First-principles data

crystal  symmetry  system  method  remark  result
O6SiTi2  Cc  -  vdW-DF3-opt1  doubtful: it includes the strain energy of another functional's geometry  mixing energy relative to SiO2 and TiO2 in the C2/c structure 8.169 meV atom⁻¹
PdZn5  P-62m  neutral Zn vacancy (next to 2 Pd and 10 Zn), 36-atom cell, Pd-rich  PBEsol  -  formation enthalpy 0.61 eV
AgPd5  Cmmm  (010) surface plane, slab thickness = 5.9 Å  PBEsol  -  surface formation energy 1.91 J/m2
CoNbTe2  Cmce  isolated sheet, 1 layer thick  PBEsol  -  WF 4.31 eV
CrHf4N3  P63/mmc  -  r2SCAN  doubtful: it includes the strain energy of another functional's geometry  ΔEf -1.42 eV per atom
GePtSc  Pnma  -  r2SCAN  -  electronic density of states near the Fermi level (within about 0.4 eV) 0.368 states/eV per atom
BaRh3B2  P6/mmm  Fe substituting for Rh, 1 in 18  r2SCAN  -  a 5.727 angstrom; c-axis lattice parameter 2.952 angstrom; ⟨d⟩ from the doped site to its 4 NNs 2.110 angstrom; lattice volume change on a per-atom basis -0.853 %
Sc4CNSe2  P2/m  Ti substituting for Sc (next to 2 C and 1 N), 1 in 16  PBEsol+DMFT  -  maximum long-time d-shell magnetic moment in the paramagnetic phase 0.218 μB; largest instantaneous d-shell magnetic moment 1.543 μB
S4SeSr6Te  C2/m  -  BEEF-vdW  -  calculated Eg 2.28 eV
Cd3MgS4Te2Zn2  Cm  -  HSE06  -  mixing energy relative to MgCd3Zn2S6 and MgCd3Zn2Te6 in the Cm structure 30.25 meV atom⁻¹
AlIn3Pd4  P4/mmm  (110) surface plane, slab thickness = 8.9 Å  SevenNet-0 (machine-learned potential)  -  surface formation energy 0.68 J/m2
tin dichloride (SnCl2)  C2/m  isolated sheet, 1 layer thick  r2SCAN+rVV10  -  average nearest-neighbor distance 2.716 angstrom; thickness between the outermost atoms 3.318 angstrom; a 4.158 angstrom; lattice constant b 22.70 angstrom
S4Si3SnTe4  P1  -  HSE06+D3(BJ)  -  calculated Eg 2.05 eV
B2La3N4  -  (100)-oriented film, about 7 Å thick, with cerium in place of the outermost lanthanum  r2SCAN  -  calculated Eg 0.00 eV
WB2  R-3m  -  PBEsol  -  ΔEf -0.39 eV per atom
BeSnSb2  I-42d  (110) surface, 14.9 Å film  rev-vdW-DF2  doubtful: it includes the strain energy of another functional's geometry  surface formation energy 0.76 J/m2
Mn5Si3-type Si3Y5  -  Pb(Y) center (8-fold site), substituted fraction x = 1/30  PBEsol  -  substitution energy E_sub 1.57 eV
InPt2Sc2  P4/mbm  neutral v(Sc) center, relative to the pure elements, supercell of 30 atoms  HSE06  doubtful: it includes the strain energy of another functional's geometry  formation enthalpy 3.74 eV
Ca2InRh4Sb3  C222  Ge(Sb) center (5-fold site), substituted fraction x = 1/9  PBEsol  -  electronic density of states near the Fermi level (within about 0.4 eV) 0.564 states/eV per atom
HfSe2TaTe2  Cm  Cr(Ta) center, 25% Cr substitution  vdW-DF  -  electronic density of states near the Fermi level (within about 0.4 eV) 0.390 states/eV per atom; spin polarization near the Fermi level 0.64 %; total magnetic moment per cell 2.762 μB; largest atomic spin magnetic moment 2.896 μB
PdSe6Ta2  C2/m  neutral Pd(Se) center (site 3 of 3), relative to the pure elements, supercell of 27 atoms  rVV10  -  formation enthalpy 1.38 eV
In4NiSr  Cmcm  (110) surface plane, slab thickness = 12.9 Å  SOGGA  -  calculated Eg 0.00 eV
ZrS3  P21/m  sheet, 1 layer  PBEsol  -  electron affinity 4.93 eV
ClSbTe  P3m1  isolated sheet, 1 layer thick  r2SCAN+D3(BJ)  -  hole effective mass (harmonic mean over directions) 0.961 m_0